gaseous ScOCl⁻, doublet, anion of: chlorooxoscandium; ωB97X-D3(BJ); Hirshfeld charge on the Sc atom: 0.07 e; Hirshfeld charge on the O atom: -0.63 e; Hirshfeld charge on the Cl atom: -0.43 e; Hirshfeld spin population on the Sc atom: 0.98; Hirshfeld spin population on the O atom: 0.00; Hirshfeld spin population on the Cl atom: 0.02
gaseous ScO(OH)⁻, doublet, anion of: hydroxooxoscandium; ωB97X-D3(BJ); Hirshfeld charge on the Sc atom: 0.05 e; Hirshfeld charge on the lone O on the central Sc: -0.67 e; Hirshfeld charge on the hydroxo ligand: -0.38 e; Hirshfeld spin population on the Sc atom: 0.98; Hirshfeld spin population on the lone O on the central Sc: 0.00; Hirshfeld spin population on the hydroxo ligand: 0.01
gaseous ScCl3, name: scandium trichloride; ωB97X-D3(BJ); Hirshfeld charge on the Sc atom: 0.70 e; Hirshfeld charge on each Cl atom: -0.23 e
gaseous ScCl3⁻, doublet, anion of: scandium trichloride; ωB97X-D3(BJ); Hirshfeld charge on the Sc atom: 0.19 e; Hirshfeld charge on each Cl atom: -0.40 e; Hirshfeld spin population on the Sc atom: 0.95; Hirshfeld spin population on each Cl atom: 0.02